Simulation summary

harmonic transition-state theory on RPBE//rev-vdW-DF2 run on Mo(110) surface reaction step MoCl5(s) + AlH3(s) → AlH3Cl(s) + MoCl4(s), with (s) denoting an adsorbed surface species (remark: only an estimate, as no saddle converged) finished: log10 of the forward rate constant in s⁻¹ (200 °C, per site at unit coverages) = 6.6, log10 of the forward rate constant in s⁻¹ (300 °C, per site at unit coverages) = 7.7, log10 of the forward rate constant in s⁻¹ (400 °C, per site at unit coverages) = 8.4
harmonic transition-state theory on rev-vdW-DF2 run on elementary step cyclo[CH2CH2CH2CHCH]* → cyclo[CH2CH2CHCHCH]* + H* on the Cu(111) surface (remark: this method missed its lab check on barriers) finished: log10 of the forward rate constant in s⁻¹ (200 °C) = 2.2, log10 of the forward rate constant in s⁻¹ (300 °C) = 4.1, log10 of the forward rate constant in s⁻¹ (400 °C) = 5.4, log10 of the backward rate constant in s⁻¹ (300 °C, per site at unit coverages) = 9.0, log10 of the reaction probability per collision from the gas (300 °C) = -7.6
harmonic transition-state theory on r2SCAN+rVV10//rev-vdW-DF2 run on loss of one H atom from adsorbed CH3N to the Al/Ni-terminated NiAl(110) surface, leaving CH2N* and H* (remark: the same calculation in rev-vdW-DF2 missed its lab check on barriers) finished: log10 of the forward rate constant in s⁻¹ (200 °C) = 4.2, log10 of the forward rate constant in s⁻¹ (300 °C) = 5.7, log10 of the forward rate constant in s⁻¹ (400 °C) = 6.8, log10 of the backward rate constant in s⁻¹ (300 °C, per site at unit coverages) = 7.0
harmonic transition-state theory on optB88-vdW//rev-vdW-DF2 run on the reaction H2O* + Cl* → HCl* + OH* on Al-terminated Al3Ti(110) (remark: the same calculation in rev-vdW-DF2 missed its lab check on barriers; a lower minimum lies just before the saddle) finished: log10 of the forward rate constant in s⁻¹ (200 °C, per site at unit coverages) = 7.7, log10 of the forward rate constant in s⁻¹ (300 °C, per site at unit coverages) = 8.4, log10 of the forward rate constant in s⁻¹ (400 °C, per site at unit coverages) = 8.9
harmonic transition-state theory on rev-vdW-DF2 run on MoO(HCl)(NH)Cl2_ads → MoO(NH)Cl2_ads + HCl_ads on Mo2N(001) (β phase, Mo/N surface termination) (remark: this method missed its lab check on barriers; only an estimate, as no saddle converged) finished: log10 of the forward rate constant in s⁻¹ (200 °C) = 10.5, log10 of the forward rate constant in s⁻¹ (300 °C) = 10.9, log10 of the forward rate constant in s⁻¹ (400 °C) = 11.2
harmonic transition-state theory on r2SCAN+rVV10//rev-vdW-DF2 run on the reaction CH3* → CH2* + H* on Sc/Si-terminated ScSi(010) (axes c < a < b) (remark: the same calculation in rev-vdW-DF2 missed its lab check on barriers; the program warned about an electronic state) finished: log10 of the forward rate constant in s⁻¹ (200 °C) = -4.1, log10 of the forward rate constant in s⁻¹ (300 °C) = -1.2, log10 of the forward rate constant in s⁻¹ (400 °C) = 0.9, log10 of the backward rate constant in s⁻¹ (300 °C, per site at unit coverages) = 3.7
harmonic transition-state theory on optB88-vdW//rev-vdW-DF2 run on *SiHBr → *SiH + *Br on C54-TiSi2(111) (Si-terminated) (remark: the same calculation in rev-vdW-DF2 missed its lab check on barriers) finished: log10 of the forward rate constant in s⁻¹ (200 °C) = 7.7, log10 of the forward rate constant in s⁻¹ (300 °C) = 8.6, log10 of the forward rate constant in s⁻¹ (400 °C) = 9.3, log10 of the backward rate constant in s⁻¹ (300 °C, per site at unit coverages) = 9.7
harmonic transition-state theory on rev-vdW-DF2 run on SiHF* → SiH* + F* on the Si-terminated NiSi2(111) surface (remark: this method missed its lab check on barriers) finished: log10 of the forward rate constant in s⁻¹ (200 °C) = 5.8, log10 of the forward rate constant in s⁻¹ (300 °C) = 7.0, log10 of the forward rate constant in s⁻¹ (400 °C) = 7.8, log10 of the backward rate constant in s⁻¹ (300 °C, per site at unit coverages) = 4.4
harmonic transition-state theory on optB88-vdW//rev-vdW-DF2 run on dissociation of Al(CH3CH(CH2)CH3)3Cl* into Al(CH3CH(CH2)CH3)2Cl* and CH3CH(CH2)CH3* on Al/Sc-terminated Al3Sc(111) (remark: the same calculation in rev-vdW-DF2 missed its lab check on barriers) finished: log10 of the forward rate constant in s⁻¹ (200 °C) = 3.7, log10 of the forward rate constant in s⁻¹ (300 °C) = 5.4, log10 of the forward rate constant in s⁻¹ (400 °C) = 6.5, log10 of the backward rate constant in s⁻¹ (300 °C, per site at unit coverages) = 0.0
harmonic transition-state theory on RPBE//rev-vdW-DF2 run on the reaction CH3Cl* → CH3* + Cl* on N-terminated ε-TaN(10-11) finished: log10 of the forward rate constant in s⁻¹ (200 °C) = 12.5, log10 of the forward rate constant in s⁻¹ (300 °C) = 12.7, log10 of the forward rate constant in s⁻¹ (400 °C) = 12.9, log10 of the backward rate constant in s⁻¹ (300 °C, per site at unit coverages) = -9.5, log10 of the reaction probability per collision from the gas (300 °C) = 0.0
harmonic transition-state theory on r2SCAN+rVV10//rev-vdW-DF2 run on *CH3CHC(O)CHCHCHCH → *CH3CHC(O)CHCHCHC + *H over Ir(111) (remark: the same calculation in rev-vdW-DF2 missed its lab check on barriers) finished: log10 of the forward rate constant in s⁻¹ (200 °C) = 9.0, log10 of the forward rate constant in s⁻¹ (300 °C) = 9.7, log10 of the forward rate constant in s⁻¹ (400 °C) = 10.3, log10 of the backward rate constant in s⁻¹ (300 °C, per site at unit coverages) = 7.7
harmonic transition-state theory on RPBE//rev-vdW-DF2 run on the reaction CH2N* → CH2* + N* on Rh(111) finished: log10 of the forward rate constant in s⁻¹ (200 °C) = -2.4, log10 of the forward rate constant in s⁻¹ (300 °C) = 0.4, log10 of the forward rate constant in s⁻¹ (400 °C) = 2.3, log10 of the backward rate constant in s⁻¹ (300 °C, per site at unit coverages) = 0.0